DFT results

| Formula | Symmetry | Functional | Remark | Result |
|---|---|---|---|---|
| rhombohedral CaZrO3 (calcium zirconium oxide) | R-3c | r²SCAN+D3(BJ) | without LO-TO splitting | top optical phonon 801 cm-1 |
| ZnY3N | Pmmm | DFT-PBEsol | - | bulk modulus 70 GPa |